Computed values

Q: What does HSE06 ΔSCF on r2SCAN+rVV10 geometries give for a C atom (in C6H6N; bonded to H and 2 C; one of 5 alike) of the adsorbed product of the step OH* + aniline → NHPh* + H2O on hydroxylated hexagonal La₂O₃(0001) with a surface OH concentration of 10.0 × 10¹⁴ cm⁻² (areal coverage of 0.83 per square nanometer) (remark: not checked against measurements; one of several forms of this termination; the surface is metastable, as it has a lower form; the product may have lower forms; a little less sure, as it converged slowly)?
A: The core-level C 1s binding-energy shift (relative to C bonded to H and 2 C in gaseous aniline, C-C 1.39 to 1.40 Å) is -1.92 eV.

Task: estimate the r2SCAN result for hexagonal AlN (P63mc) with O substituting for 2.78% of the N atoms (1.3×10²¹ cm⁻³) (periodic dopants in the neutral charge state, lattice vectors of the r2SCAN-relaxed undoped host, spin-orbit effects omitted) (remark: the same calculation in HSE06 missed its lab check; the sampled k-points may miss some valleys).
Answer: absorption-edge upshift ΔE (undoped host + jellium, same electron concentration n) 0.934 eV, optical mass of the pristine host at the same free-electron density with compensating jellium 0.496 m_0 and unscreened free-carrier plasma energy of the undoped crystal with as many electrons and a uniform neutralising background 1.93 eV

Q: What does HSE06 give for a defect pair of a sulfur-for-oxygen substitution and a carbon-for-silicon substitution in quartz (silicon(IV) oxide) (space group P3₂21, #154) (charge -1, spin 1/2, about C1 symmetry, nucleus: O with 1 C at 1.36 Å and 1 Si at 1.62 Å, 1.36 Å from the atom with the most spin) (remark: a lower, rearranged state exists)?
A: The ¹⁷O Fermi contact term is -11.9 MHz, the electron–nuclear dipolar coupling constant T for ¹⁷O (A∥ = A_iso + 2T) is -18.4 MHz, the ¹⁷O nuclear quadrupole coupling e²Qq/h is -9.40 MHz, the asymmetry parameter η is 0.32, the net spin within the atom's Voronoi cell is 0.096 electrons and the s-orbital spin population in the atom's PAW sphere is 0.002 electrons.

Task: estimate the RPBE on rescaled r2SCAN geometries result for Ar trapped at a vacancy of Ti in Ti5Si3 (space group P63/mcm) (the lowest of the inequivalent Ti sites, Ar next to 5 Ti and 3 Si) (remark: not checked against measurements; includes the vacancy's move to another kind of site).
Answer: ZPE-uncorrected E_bind(Ar_i–vacancy) with attraction taken as positive 0.99 eV and zero-point-corrected vacancy binding energy E_bind of interstitial Ar (ZPE from r2SCAN, positive when binding is favorable) 0.99 eV

Q: What does r2SCAN on HSE06 geometries give for a defect pair of an oxygen monovacancy and a silicon-for-yttrium substitution in cubic yttrium sesquioxide (space group Ia-3, #206) (charge 0, spin 1/2, on the Y site with 6 O at a mean 2.28 Å, about C1 symmetry, nucleus: Y with 5 O at 2.21 to 2.32 Å, 3.22 Å from the atom with the most spin) (remark: this charge is never the stable one)?
A: The net spin within the atom's Voronoi cell is 0.068 electrons.

Q: What does ωB97M-V/SMD//B3LYP-D4 give for the aqueous oxidation of the Si-Ge bond of SiF3-Ge(SiH3)3 (a cluster model of SiGe) by peracetic acid (3 further explicit waters, etchant at 1 mol/L, multistep oxidation) (remark: this method missed its lab check)?
A: The electronic energy of the entrance-channel complex relative to the separated-reactant asymptote is -33.5 kJ/mol, the TS1 electronic energy relative to infinitely separated reactants (Si-O bond forming, H transferring) is -25.3 kJ/mol, the electronic energy of intermediate 1 (adduct) referenced to the infinitely separated reactants is -43.7 kJ/mol, the TS2 electronic energy referenced to the free reactants (Si-O bond-forming step) is -33.4 kJ/mol, the electronic energy of the second intermediate (adduct) relative to the isolated reactants is -49.0 kJ/mol and the electronic energy of the third transition state relative to the separated reactants (Ge-O forms, Si-Ge breaks and O-O breaks) is -30.2 kJ/mol.

Q: What does rev-vdW-DF2 give for the Te_Se/V_Se complex (vacancy on the opposite side of the layer) in free-standing monolayer 2H-WSe₂?
A: The favoured charge state q for EF in the middle of the gap is 0.00 e.

Q: What does r2SCAN+rVV10//rev-vdW-DF2 give for SiHCl3 adsorbed on Si-terminated CoSi2(111) precovered with 4.0 (Cp) per nm² (1.49 nm² cell) (remark: the same calculation in rev-vdW-DF2 missed its lab check on clean surfaces; the layer has a lower arrangement that the search missed; the clean surface's cell may differ in width)?
A: The adsorption energy relative to that on the clean surface (positive = destabilized) is -0.06 eV.